Calculated properties

Crystal	Space group	System	Functional	Remark	Result	expt.
lime (CaO)	-	biaxially strained by +0.8% in the (111) plane	N12	-	lowest optical-branch frequency at the BZ center (negative for an imaginary mode) 256.8 cm⁻¹; orientationally averaged electronic relative permittivity εr,∞ 3.687; n_avg (long-wavelength limit, mean over directions) 1.920; optical birefringence (extraordinary minus ordinary) -0.006	unstrained CaO (Fm-3m): electronic permittivity 3.4 (square of refractive index), refractive index 1.837 (single crystal, at 589 nm, 298 K)
La2 Pd1 Zn2	C2/m	-	DFT-r2SCAN	-	cell volume per atom 23 A^3/atom	-
Ge4Se3S	Pm	-	r2SCAN+rVV10	-	mean nearest-neighbour (NN) distance of selenium for a coordination number of 3 2.555 Å; mean nearest-neighbour (NN) distance of sulfur for a coordination number of 3 2.446 Å	-
Co1 Fe1 Rh1 Si1	F-43m	-2% axial strain in the [001] direction	MACE-MPA-0 (machine-learned potential)	-	ΔE vs. the undeformed cell 1.478 meV atom⁻¹; applied uniaxial stress (σ > 0 for tension) -2.041 GPa	-
indium arsenate	I-4	-	SevenNet-0 (machine-learned potential)	-	lowest optical-branch frequency at the BZ center (negative for an imaginary mode) 104.1 cm⁻¹	-
LT-zirconium molybdate	-	+2% axial strain in the [010] direction	PET-OMAD-S (machine-learned potential)	-	ΔE vs. the undeformed cell 0.919 meV atom⁻¹; applied uniaxial stress (σ > 0 for tension) 0.788 GPa	-
Ag4 Hf1 Mg1	Cmmm	1.5 GPa	OFR2	-	cell volume per atom 17 A^3/atom	-
Cs1 K1 Rb2 Te2	P-3m1	-	PBEsol+D3(BJ)	-	hole eff. mass (directional harmonic avg.) 0.437 m0	-
Ag2 Ge1 Hg1 S1 Se3	Cm	biaxially strained by +1% in the (001) plane	DFT-r2SCAN	-	longest Ag–X distance (X = first-shell neighbor) 2.678 Å; perpendicular strain ε⊥ along the (001) normal -1.412 %	-
SrPb4Se2S3	Immm	-	vdW-DF2	-	formation energy from the elements -1.0 eV atom⁻¹	-
Al1 Cu1 Ti1	Imma	-	DFT-r2SCAN	-	lattice parameter a 4.949 Å; length of lattice vector b 5.079 Å; c lattice constant 6.909 Å; volumetric mass density 5.293 g/cc; average nearest-neighbor distance ⟨dNN⟩ 2.607 Å	-
Ba2ZrTiO6	Fm-3m	+1.5% uniaxial strain along [111], other dimensions held	DFT-r2SCAN	-	average nearest-neighbor distance ⟨dNN⟩ 2.190 Å; d_min(Zr–first shell) 2.118 Å; longest Zr–X distance (X = first-shell neighbor) 2.118 Å	-
B2 Nb4 P1 Sn1	P-6m2	-	SevenNet-l3i5 (machine-learned potential)	-	K0 154 GPa	-
As1 K2 Li4 Sb1	Pmm2	-	BLYP	-	me* 0.23 m0	-
Co1 Ir10 Ni1	I4/mmm	-	vdW-DF2	-	total magnetic moment per atom 0.2 Bohr magnetons per atom	-
Al1 Ga1 Sb5 Y3	R3m	-	AM05	doubtful: the gap is so narrow that the bands may be inverted	hole eff. mass (directional harmonic avg.) 0.125 m0	-
Ni5 P1 Si1	P4/mmm	-	BLYP	-	cell volume per atom 12 A^3/atom	-
B1 C1 Rb1	P63/mmc	-	DFT (LDA)	-	C33 248.5 GPa; C44 49.11 GPa; ν (Hill average) 0.200; longitudinal wave velocity of the polycrystalline aggregate 7.284 km s⁻¹; isotropic aggregate VS 4.459 km s⁻¹; Debye temperature derived from elastic moduli 635.3 K	-
Ba2 Ca2 O2 Se1 Te1	P3m1	-	SevenNet-0 (machine-learned potential)	-	K0 42 GPa	-
NbAu3	Pmmn	-	DFT-r2SCAN	without LO-TO splitting	top zone-centre optical mode 182 cm⁻¹	-
ullmannite-type IrSbSe	-	-	DFT-PBEsol	without LO-TO splitting	top zone-centre optical mode 237 cm⁻¹	-
Be1 O2 Rb2	I4/mmm	-	BEEF-vdW	-	me* 0.46 m0	-
Hg1 O4 W1 Zn1	Cc	-	DFT-PBEsol	-	orientationally averaged electronic relative permittivity εr,∞ 6.231; n_avg (long-wavelength limit, mean over directions) 2.496	-
Cd1 S3 Te2 Zn4	R3m	biaxially strained by +0.75% in the (11-20) plane	DFT-PBEsol	-	lowest optical-branch frequency at the BZ center (negative for an imaginary mode) 28.04 cm⁻¹	-